1. Pu2C3-type Y2C3, -1.5% [111] uniaxial strain: PET-OMat-S (machine-learned potential) energy relative to the unstrained structure -0.011 meV/atom, uniaxial stress σ (positive in tension) -1.806 GPa
2. GeSi3O8 (P2/m, No. 10), -3.6% [100] uniaxial strain: rigid-ion Morse (force field) energy relative to the unstrained structure 13.26 meV/atom, uniaxial stress σ (positive in tension) -13.90 GPa
3. Pt2Ni2GeSi3 (Pm, No. 6), -1.6% isotropic strain within the (001) plane: PET-OMat-S (machine-learned potential) energy relative to the unstrained structure 5.827 meV/atom, mean in-plane normal stress in the tension-positive convention -4.161 GPa
4. WO3 (Pm-3m), +1.5% biaxial strain in the (110) plane: DFT-PBEsol energy relative to the unstrained structure 8.189 meV/atom, mean in-plane normal stress in the tension-positive convention 6.387 GPa